Computed values

Task: estimate the hybrid DFT (HSE06) result for oxygen-site tellurium (TeO) in monoclinic hafnium(IV) oxide in P2_1/c, No. 14 (lowest-energy configuration for each charge state) (remark: not checked against measurements).
Answer: acceptor ionization energy (0/1-) 5.37 eV, pressure coefficient of ε(0/-1) − E_V 13 meV/GPa and d(E_C − E_T)/dp, 0/-1 level -12 meV/GPa

Task: estimate the PBE0-D3(BJ)//ωB97X-D3(BJ) result for the formation of the SiH3⁺/Rh(CO)3⁻ ion pair in electron collisions with free Rh(SiH3)(CO)3 molecules (remark: not checked against measurements).
Answer: E_th (thermochemical, 0 K) 8.69 eV

Task: estimate the DFT (r2SCAN) result for tin-doped SiGe (F-43m) with a dopant concentration of 2.2×10²⁰ atoms/cm³ (0.926% of the silicon replaced) (ordered alloy, periodically repeated neutral dopants, lattice constants fixed at the undoped r2SCAN values, no SOC) (remark: not checked against measurements).
Answer: energy of the L valley above the CBM (undoped) 0.421 eV and Δ(E_L − E_c) of the L conduction valley on doping -0.001 eV

Task: estimate the RPBE//r2SCAN+rVV10 result for the reaction O-H* + O-W(NtBu)2(NMe2)* → (O)2W(NtBu)2* + HNMe2 (later ligand exchange; following O-H* + W(NtBu)2(NMe2)2 → O-W(NtBu)2(NMe2)* + HNMe2; the grafted W is bonded to one O and one OH of the surface) on amorphous InGaZnO4 with 6.9 OH/nm² (periodic surface cell, 1.16 nm²) (remark: not checked against measurements; one patch of a glass that a learned potential made).
Answer: reaction energy including product desorption -0.59 eV and energy change of reaction up to the adsorbed products 0.69 eV